First-principles data

r²SCAN on HSE06 geometries run on polar orthorhombic HfO2 (#29), Ti_Hf-Zr_Hf complex, charge -2, spin 1, about C1 symmetry, nucleus: Hf with 7 O at 2.06 to 2.22 Å, 3.45 Å from the atom with the most spin (remark: hardly checked against measurements for such a metal; the electron may be partly the host's own; the isotropic part lacks core polarization) finished: A_iso(¹⁷⁷Hf) = 3.47 MHz, ¹⁷⁷Hf anisotropic hyperfine parameter b (A∥ = a + 2b) = -0.17 MHz
r²SCAN on r²SCAN+rVV10 geometries run on borophosphosilicate glass with three B and two P to 14 Si (modelled as Si28B6P4O75), reaction Si-O + CH3OH → Si-OCH3 + H-O of one molecule with one Si-O bond, at one 1.66 Å bond picked for a low transition state, with the attacked Si bonded to 4 O, and the leaving O to 1 P and 1 Si at an angle of 123° to the bond (remark: barely checked against measurements; the glass is a bond-switching model; other bonds change too; probably about 0.2 eV too low, to judge by coupled cluster on molecules; a higher saddle may lie on the way) finished: ETS − E(lowest state of the molecule beside the bond) = 0.66 eV
r²SCAN+rVV10 with PBEsol's Born charges and ε∞ run on rock-salt MgO with 2 Al for Mg and 2 Li for Mg in 16 formula units, lowest arrangement found, stress-free, space group P4/mmm, pseudocubic axes a ≤ b ≤ c, single domain at 0 K and fixed strain (remark: this method missed its lab check; r2SCAN+rVV10 misses the rise in permittivity seen in real (Be,Mg)O films) finished: mean zero-frequency dielectric permittivity ε(0) = 12.5, static dielectric constant along a = 15.9, static dielectric constant along b = 10.8, static εr along c = 10.8
r²SCAN on HSE06 geometries run on HfZrO4 (#7), Al_Zr-W_Hf complex, polar orthorhombic phase, Hf and Zr in alternate (001) planes, charge -3, spin 1, about C1 symmetry, nucleus: Zr with 7 O at 2.04 to 2.29 Å, 3.44 Å from the atom with the most spin (remark: hardly checked against measurements for such a metal; the isotropic part is numerically unsure by about 3 MHz; the isotropic part lacks core polarization; in a test radical the isotropic part was over 25% off the all-electron value) finished: ⁹¹Zr isotropic hyperfine coupling constant = -6.07 MHz
rev-vdW-DF2 run on H2* dissociation to 2 H* on Rh(211) + 2.2 MeCp/nm², 1.78 nm² of surface per periodic cell (remark: not checked against measurements; an adsorbed state may be short-lived; it may split as it lands) finished: reaction energy with each species adsorbed separately = -0.58 eV
PBE0-D3(BJ)/SMD//B3LYP-D4 run on aqueous-phase scission of the tungsten–oxygen bond in WO2(OH)-OWO2OH (a molecular model for WO3) by H2SO4, reactants plus 3 explicit H2O, preformed etchant complex conc. 1 M, incoming group attaches to the metal first (remark: this method missed its lab check; the change with temperature is unreliable; the metal has fewer neighbors than in many solids, so may react far more easily than its film; the metal may hold too few waters; ωB97M-V's barriers on metals are below measured ones; forms with a further bridge, which can be much lower, were left out) finished: lg(k/s⁻¹) per bond from Eyring theory at 80 °C and c(preassociated etchant) = 1 mol/L = 7.8, lg(k/s⁻¹) per bond from Eyring theory at 160 °C and c(preassociated etchant) = 1 mol/L = 8.9
LAK on r²SCAN geometries run on non-crystalline Ga2O3, O atom (bonded to 3 Ga at 1.84 to 2.04 Å) (the higher in coupling of 2 such), defect-free, melt-quenched sample 7 (remark: such values missed their lab check; a learned potential made the glass) finished: ¹⁷O quadrupole coupling constant (C_Q) = 6.44 MHz
r²SCAN+rVV10 run on ZrO2, orthorhombic Pbca, antipolar, V_O site fraction 1.56%, uncompensated, in-plane lattice fixed to that of the (001)-oriented polar phase under +2% biaxial strain, own lowest-energy orientation, Zr32O63 supercell finished: Bader charge of Zr (average) = 2.65 e, Bader charge of O (average) = -1.35 e
rev-vdW-DF2 on r²SCAN+rVV10 geometries run on glassy LaAlO3, one Ne atom, at one cell's bottleneck, in a ring of 2 Al, 2 La and 4 O atoms, centred 1.35 Å from the nearest atom of the undisturbed glass, closest contact Ne to O 2.32 Å (remark: not checked against measurements; a learned potential made the glass; bonds of the glass change; the top is approximate, as no saddle converged) finished: activation energy of permeability (peak of the lowest-barrier path across the glass, gas-phase reference) = 2.19 eV, activation energy for diffusion, from the most stable site to the top of the easiest path through the glass = 1.74 eV
LAK on r²SCAN geometries run on amorphous 1:4:1 indium-gallium-zinc oxide, Ga atom (bonded to 4 O; 3.84 Å from the defect) at an O vacancy holding one H (charge +1; as H on metal; the missing O was bonded to 1 In, 2 Ga and 1 Zn; nearest metals Ga at 1.8 Å, Zn at 2.1 Å, Ga at 2.3 Å, In at 2.4 Å and Ga at 3.5 Å) (remark: such values missed their lab check; a learned potential made the glass; the sign means little, as η is near 1) finished: ⁷¹Ga quadrupolar coupling constant C_Q = 19.0 MHz
HSE06 hybrid DFT run on 3C-SiC, point defect Fe_Si, 3C polytype, charge -1, spin 5/2, about Td symmetry, nucleus: C with 4 Si at 1.87 to 1.89 Å, 4.77 Å from the atom with the most spin, mean of 12 alike finished: isotropic HFCC for ¹³C = 2.04 MHz, axial component b of the carbon-13 hyperfine tensor (A∥ = a + 2b) = 0.42 MHz, Voronoi spin population of the atom = 0.013 electrons, site-projected net spin of s character (PAW sphere) = 0.002 electrons, p-orbital spin population in the atom's PAW sphere = 0.007 electrons
binary-encounter-Bethe (BEB) theory on G0W0 levels//ωB97X-D3(BJ) run on gaseous isoprene, name: 2-methyl-1,3-butadiene (remark: not checked against measurements) finished: total electron impact ionisation cross-section at 70 eV = 13.3 Å², total electron impact ionisation cross-section at 100 eV = 12.8 Å², total electron impact ionisation cross-section at 200 eV = 10.0 Å², total electron impact ionisation cross-section at 500 eV = 5.83 Å², total electron impact ionisation cross-section at 1000 eV = 3.52 Å²
unimolecular rate theory on CCSD(T)//PBE0-D3(BJ) run on gaseous Ni(tmeda)Cl2, 10 Pa in 100 Pa of N2, tmeda: tetramethylethylenediamine (remark: the same calculation in ωB97M-V missed its lab check on main-group rates; the program warned about an electronic state) finished: log10 of an upper bound on the summed rates of all one-step unimolecular decomposition channels in s⁻¹ at 100 °C = -16.7, log10 of an upper bound on the summed rates of all one-step unimolecular decomposition channels in s⁻¹ at 200 °C = -9.4, log10 of an upper bound on the summed rates of all one-step unimolecular decomposition channels in s⁻¹ at 300 °C = -4.5, log10 of an upper bound on the summed rates of all one-step unimolecular decomposition channels in s⁻¹ at 400 °C = -1.2, temperature at which the upper bound on the total single-step unimolecular decomposition rate constant reaches 0.01 s⁻¹ = 370 °C
GGA-PBEsol run on NiSi (#62), random distribution of Cl on the Si sublattice, concentration 12% on the silicon sublattice, 6.2 per 100 sites overall finished: ρ_calc = 5.95 g/cm3, volume change relative to the perfect crystal with the same number of lattice sites (uncertainty at least 0.5 percentage points) = 3.4 %
HISS + transition-state theory with r²SCAN prefactors run on interstitial Cl in non-crystalline In-Ga oxide of metal ratio In:Ga = 1:1, averaged across sites (remark: a learned potential made the glass; not checked against measurements; a lower hop is often missed; one hop doesn't show how mobile it is) finished: log10 of the Cl hopping rate in s⁻¹ over the lowest barrier, charge state -1, at 100 °C = -7.6, log10 of the Cl hopping rate in s⁻¹ over the lowest barrier, charge state -1, at 250 °C = -1.7, log10 of the Cl hopping rate in s⁻¹ over the lowest barrier, charge state -1, at 400 °C = 1.6
DD-PBE0 on r²SCAN+rVV10 geometries run on Ba-substituted perovskite SrTiO3 (4 Ba on Sr sites per 8 formula units), one quasi-random cell, (110) film at 0% biaxial strain, space group Cc (remark: not checked against measurements; for one orientation of the dopants) finished: theoretical energy gap = 3.6 eV
r2SCAN meta-GGA run on C (Fd-3m), Fe on C's site, in its lowest form at each charge finished: minimum eigenvalue of the elastic dipole tensor P(q = +1), electron chemical potential at the VBM (positive for a defect that expands the host) = 21.6 eV, median eigenvalue of Pij for q = +1 and EF = Ev (positive = lattice expansion) = 21.6 eV, largest principal value of the elastic dipole tensor in charge state +1 with the Fermi level at the VBM (positive for lattice expansion) = 26.1 eV
DD-r²SCAN run on zinc-blende GaP (#216), point defect Os_Ga, spin state with total moment 2 μB for defect charge -1 and 3 μB for defect charge -2 (remark: the spin is unsure; such barriers missed their lab check, and real ones can be far lower) finished: classical activation energy for electron capture at charge -1, from the CC diagram = 0.10 eV, Eb (Marcus), electron capture, q = -1 = 0.08 eV
HSE06 on r²SCAN+rVV10 geometries run on ZrO2:N,H in the polar Pca21 orthorhombic phase, 1.56% N and 1.56% H anion-site substitution, zero stress, Zr32O62NH supercell, homogeneous switching with the polar and spacer layers exchanging roles finished: theoretical energy gap (at the transition state) = 4.9 eV
optB88-vdW//rev-vdW-DF2 run on the reaction cyclo[CH(SiI2)CHCHCHCH]* → (Cp)* + SiI2* on Mo/Si-terminated tetragonal MoSi2(110) (remark: the same calculation in rev-vdW-DF2 missed its lab check) finished: forward activation barrier from the adsorbed reactant = 0.87 eV
RPBE on rescaled r²SCAN geometries run on Al2Sc (Fd-3m), free-standing 1.83 nm thick (100) film, 19 atomic layers, both faces Al-terminated (remark: not checked against measurements) finished: energy per atom relative to the bulk crystal at 0 K (excess atoms referenced to Al metal) = 0.150 eV atom⁻¹, nominal-area surface energy γ (0 K, excess atoms at the chemical potential of bulk Al metal) = 1.19 J/m^2
DD-r²SCAN run on alpha-quartz SiO2 (#154), C_O-Cu_i complex, N↑ − N↓ equivalent to 0 μB at q = +3 and 1 μB at q = +2, higher-lying local minimum at q = +2 (remark: the same atoms are lower as another defect; a lower electronic state was found; the pair isn't bound at some charges; an unsure charge correction; such values missed their lab check) finished: relaxation energy in charge state +3, from the equilibrium geometry of charge state +2 = 1.82 eV, relaxation energy in charge state +2, from the equilibrium geometry of charge state +3 = 1.81 eV
r2SCAN meta-GGA run on GaAs (F-43m), Fe on Ga's site at the Ga core of the perfect 60° dislocation, Burgers vector 1/2⟨110⟩, line along ⟨110⟩, glide plane (111), core structure: glide set, with a 5/7 ring and a single period, one defect per 16.0 Å of line (remark: this method missed its lab check in Si; includes the potential of a charged line, which depends on the cell) finished: defect–dislocation interaction energy, attraction counted as positive, Fermi energy 0.16 eV above the valence band edge = 0.23 eV, defect–dislocation interaction energy, attraction counted as positive, Fermi energy 0.72 eV above the valence band edge = 0.45 eV
r2SCAN meta-GGA run on a-InGaO (In:Ga = 1:5), Ga atom (bonded to 5 O; to 4 O without the defect; 2.79 Å from the defect) at interstitial H (charge -1; as a hydroxyl; nearest metals Ga at 2.4 Å, Ga at 2.6 Å, Ga at 2.7 Å, Ga at 2.7 Å and Ga at 2.8 Å) (remark: not checked against measurements; a learned potential made the glass; metals trap two of the electrons, and in HSE06 such forms are almost never as stable as charge +1; without the cell's charged background, about 0.2 eV higher per unit of positive charge; with the core hole its sign may differ) finished: initial-state ΔBE(Ga 1s) vs. the Ga mean in the defect-free film = 0.15 eV, change in the atom's initial-state Ga 1s binding energy on introducing the defect = 0.14 eV
r2SCAN meta-GGA run on MgO (Fm-3m), Cu on Mg's site, net spin 1 μB at charge 0 and 0 μB at charge -1 finished: mass-weighted atomic displacement between the relaxed 0 and -1 charge states = 1.39 amu^½ Å, largest atom displacement on changing charge state, 0/-1 = 0.19 angstrom
HSE06 ΔSCF run on Si(110)–SiO2 interface, Si atom (bonded to 4 Si at 2.34 to 2.35 Å; 2.6 Å from the defect's centre; 8.7 Å into the Si from the interface) at interstitial H (charge -1; 8.4 Å into the Si from the interface) in a stack (remark: atoms' shifts narrowly missed their lab check; one small model of the interface; the frozen core made Si's shifts 12% too large in test molecules) finished: ΔEB(Si 2p) referenced to the mean EB inside the Si without the defect = -0.55 eV
ωB97M-V/SMD//B3LYP-D4 run on the aqueous cleavage of the Al-N bond of AlCl2(H2O)-NHAl(OH)2(H2O) (a cluster model of AlN) by acid hydrolysis with H3O⁺, 3 further explicit waters, etchant at 1 mol/L, hydrolysis (remark: this method missed its lab check; the change with temperature is unreliable; the metal has fewer neighbors than in many solids, so may react far more easily than its film; the metal may hold too few waters; ωB97M-V's barriers on metals are below measured ones; forms with a further bridge, which can be much lower, were left out) finished: Gibbs energy of activation at 80 °C taken as the largest increase from the reactants or any preceding minimum = 39.5 kJ mol⁻¹, common logarithm of the transition-state theory (TST) rate per bond per second in 1 molar etchant at 80 °C = 7.0, Gibbs energy of activation at 160 °C taken as the largest increase from the reactants or any preceding minimum = 48.6 kJ mol⁻¹, common logarithm of the transition-state theory (TST) rate per bond per second in 1 molar etchant at 160 °C = 7.1
RPBE on rescaled r²SCAN geometries run on TaN (#189), cleavage fracture on (10-10) planes, ε polymorph, d = 1.50 Å between the separated planes, top layer Ta and N on one side, Ta on the other (remark: not checked against measurements; may be of another magnetic state) finished: ideal work of separation W_sep to create two unrelaxed surfaces = 6.12 J/m^2, σ_max of the rigid traction–separation curve (estimated at the r²SCAN peak position) = 50.5 GPa
r²SCAN ΔSCF run on monoclinic ZrO2 (P21/c), C on O's site next to Ga on Zr's site, charge +3, on the O site with 3 Zr at 2.05 to 2.16 Å, atom: C with 2 O at 1.28 Å and 1 Ga at 1.92 Å, part of the defect (remark: such values missed their lab check) finished: C 1s BE shift due to initial-state effects, relative to the C_i defect at q = +4 = -2.79 eV
optB88-vdW//rev-vdW-DF2 run on reaction Al(N(CH3)2)(Cp)* → Al(N(CH3)2)* + (Cp)* on Al-terminated D023-ZrAl3(110) (remark: the same calculation in rev-vdW-DF2 missed its lab check) finished: forward activation barrier from the adsorbed reactant = 0.55 eV
LAK on r²SCAN geometries run on a-InZnO (In:Zn = 1:3), In atom (bonded to 5 O; 3.46 Å from the defect) at interstitial H (charge -1; as H on metal; nearest metals Zn at 1.7 Å, Zn at 1.8 Å, Zn at 2.4 Å, Zn at 3.0 Å and Zn at 3.3 Å) (remark: such values missed their lab check, which had only other elements; a learned potential made the glass; it may ionize in a larger cell; usually not the lowest form at this charge) finished: C_Q(¹¹⁵In) = 146 MHz
HISS run on N vacancy in the vicinity of the a-Si3N4/a-Al2O3 interface, site in the amorphous Si3N4 film, 3.1 Å off interface 2, CN = 3 (Si) (remark: one site in one model; the glass itself may hold the carrier; not converged with the cell's size; the same calculation in HSE06 missed its lab check) finished: (+3/+1) charge transition level above the a-Si3N4 VBM = 0.64 eV